Calculated properties

Task: estimate the MACE-MPA-0 (machine-learned potential) result for ZrPtNi4 [F-43m] (at 2.5 GPa).
Answer: lowest optical phonon frequency at Γ (imaginary shown as negative) 105.3 1/cm

Q: What does PBEsol give for CdPbF6 [R-3] (+1.5% biaxial strain in the (0001) plane)?
A: The lowest optical phonon frequency at Γ (imaginary shown as negative) is 87.91 1/cm.

Task: estimate the rVV10 result for hafnium triselenide (HfSe<sub>3</sub>) [P2<sub>1</sub>/m, no. 11] (+1.5% shear strain between [100] and [010]).
Answer: lowest optical phonon frequency at Γ (imaginary shown as negative) 42.98 1/cm

Task: estimate the PET-OMat-S+D3(BJ) (machine-learned potential) result for K<sub>4</sub>CaSnSe<sub>2</sub>Te<sub>2</sub> [Pm, no. 6].
Answer: lowest optical phonon frequency at Γ (imaginary shown as negative) 17.81 1/cm